Simulation summary

Calculations on InGaS2 in No. 187 ((0001)-plane biaxial strain: +1.5%) with PBE+D3(BJ) yield a perpendicular strain ε_⊥ along the (0001) normal of -0.932 %. With PBEsol, we obtain for In2GaP3 in No. 156 ((0001)-plane biaxial strain: +1%) a perpendicular strain ε_⊥ along the (0001) normal of -0.551 %. With PBEsol, we obtain for In2Ga3P5 in R3m (-1.5% biaxial strain in the (0001) plane) a perpendicular strain ε_⊥ along the (0001) normal of 0.797 %. Calculations on LiSbTe2 in No. 166 ((0001)-plane biaxial strain: -3%) with PBE yield a perpendicular strain ε_⊥ along the (0001) normal of 2.405 %. Calculations on Co3Zn2O8 in No. 186 ((0001)-plane biaxial strain: -1%) with r2SCAN yield a perpendicular strain ε_⊥ along the (0001) normal of 1.062 %. With r2SCAN+D3(BJ), we obtain for Bi5SbSe2Te7 in P3m1 (+1% biaxial strain in the (0001) plane) a perpendicular strain ε_⊥ along the (0001) normal of -1.139 %. Calculations on TaNb4C5 in No. 166 ((0001)-plane biaxial strain: +3%) with PBE yield a perpendicular strain ε_⊥ along the (0001) normal of -2.110 %. With PBEsol, we obtain for MoCo9 in P-6m2 (+1.6% biaxial strain in the (0001) plane) a perpendicular strain ε_⊥ along the (0001) normal of -0.997 %. Calculations on MoVS2Se2 in No. 187 ((0001)-plane biaxial strain: -0.75%) with PBE+D3(BJ) yield a perpendicular strain ε_⊥ along the (0001) normal of 0.368 %. Calculations on Li2ClBr in No. 156 ((0001)-plane biaxial strain: +2%) with PBEsol yield a perpendicular strain ε_⊥ along the (0001) normal of -2.339 %. With r2SCAN, we obtain for AlBN2 in R3m (-2% biaxial strain in the (0001) plane) a perpendicular strain ε_⊥ along the (0001) normal of 0.572 %. With PBE, we obtain for TaNbAl10 in No. 149 ((0001)-plane biaxial strain: +2.25%) a perpendicular strain ε_⊥ along the (0001) normal of -1.792 %. Calculations on Sc2SeTe2 in No. 187 ((0001)-plane biaxial strain: -1%) with PBE yield a perpendicular strain ε_⊥ along the (0001) normal of 0.187 %. Calculations on Ta4RuS8 in No. 164 ((0001)-plane biaxial strain: +3%) with PBE+D3(BJ) yield a perpendicular strain ε_⊥ along the (0001) normal of -1.381 %. Calculations on Rh3Co7 in No. 156 ((0001)-plane biaxial strain: +1%) with PBEsol yield a perpendicular strain ε_⊥ along the (0001) normal of -0.612 %. Calculations on HfZr3 in No. 194 ((0001)-plane biaxial strain: +1.6%) with PBEsol yield a perpendicular strain ε_⊥ along the (0001) normal of -1.224 %. Calculations on Au5CuSn6 in No. 164 ((0001)-plane biaxial strain: +0.8%) with r2SCAN yield a perpendicular strain ε_⊥ along the (0001) normal of -0.489 %. With PBEsol, we obtain for TaNbCN in P3m1 (-2.4% biaxial strain in the (0001) plane) a perpendicular strain ε_⊥ along the (0001) normal of 1.347 %. Calculations on Ge7Si3 in R3m (+3% biaxial strain in the (0001) plane) with PBEsol yield a perpendicular strain ε_⊥ along the (0001) normal of -1.181 %. With r2SCAN+D3(BJ), we obtain for Nb2WMoS8 in No. 156 ((0001)-plane biaxial strain: +3%) a perpendicular strain ε_⊥ along the (0001) normal of -0.879 %. With PBE, we obtain for wurtzite AlSb ((0001)-plane biaxial strain: -2.4%) a perpendicular strain ε_⊥ along the (0001) normal of 1.130 %. With PBEsol, we obtain for hexagonal GaN ((0001)-plane biaxial strain: -1%) a perpendicular strain ε_⊥ along the (0001) normal of 0.479 %. Calculations on Sn2SSe3 in No. 164 ((0001)-plane biaxial strain: -3%) with PBE+D3(BJ) yield a perpendicular strain ε_⊥ along the (0001) normal of 2.829 %. Calculations on HgB2TiO6 in No. 148 ((0001)-plane biaxial strain: -1.5%) with PBEsol yield a perpendicular strain ε_⊥ along the (0001) normal of 2.230 %. With r2SCAN, we obtain for anti-CdI2-type Ag2O ((0001)-plane biaxial strain: +4.5%) a perpendicular strain ε_⊥ along the (0001) normal of -5.603 %. Calculations on RbKSn2O3 in R-3m (+0.5% biaxial strain in the (0001) plane) with PBEsol yield a perpendicular strain ε_⊥ along the (0001) normal of -0.104 %. With PBEsol, we obtain for ScInO3 in R3c (-1.2% biaxial strain in the (0001) plane) a perpendicular strain ε_⊥ along the (0001) normal of 1.269 %. With PBEsol, we obtain for MoNiP2 in P-3m1 (+1.6% biaxial strain in the (0001) plane) a perpendicular strain ε_⊥ along the (0001) normal of -1.248 %. With rev-vdW-DF2, we obtain for GeSb2Se2Te2 in No. 160 ((0001)-plane biaxial strain: +0.8%) a perpendicular strain ε_⊥ along the (0001) normal of -0.893 %. Calculations on LiBSe2 in No. 156 ((0001)-plane biaxial strain: +3%) with LDA yield a perpendicular strain ε_⊥ along the (0001) normal of -1.226 %. Calculations on CdZnSSe in P3m1 (+2% biaxial strain in the (0001) plane) with PBE yield a perpendicular strain ε_⊥ along the (0001) normal of -1.381 %. With LDA, we obtain for Sn2CGe in No. 160 ((0001)-plane biaxial strain: +2.25%) a perpendicular strain ε_⊥ along the (0001) normal of -1.196 %.